Simulation summary

* Al₈Ru₄Y (I4/mmm): PET-OMat-S (machine-learned potential) elastic constant C44 60.85 GPa, Poisson's ratio (Hill average) 0.284, longitudinal speed of sound in a polycrystal 6.308 km/s, transverse speed of sound in a polycrystal 3.466 km/s, elastic Debye temperature 456.6 K
* C₃Nb₂Ta (P3̄m1): PET-OMAD-S (machine-learned potential) elastic constant C44 179.1 GPa, Poisson's ratio (Hill average) 0.286, longitudinal speed of sound in a polycrystal 6.804 km/s, transverse speed of sound in a polycrystal 3.725 km/s, elastic Debye temperature 556.0 K